Computed values

rev-vdW-DF2 gives the band of the Si-Si stretch of SiH3 bonded to Si (mixed with the motion of the slab's own bonds; one mode per cell) at the reacting site after the step Si2H6(g) → SiH3* + SiH3* (at neighbouring atoms of two dimers in one row (bare Si and bare Ge)) on Si (001) (2×1 phase, H-capped elsewhere) (2.4 nm² cell) (remark: the product may have lower forms; less sure, as it couples to atoms that were held) a harmonic vibrational frequency of 448 cm^-1.
PBEsol predicts that the band of the O-H stretch of OH bonded to Si (2 modes per cell) at the reacting site before the step O-H* + HfCl4 → O-HfCl3* + HCl on amorphous SiO2 with 4.1 OH/nm² (1.5 nm² cell) (remark: such values missed their lab check in r2SCAN+rVV10; one small patch, and a learned potential made the glass) has an intensity-weighted mean harmonic frequency of 3741 cm^-1.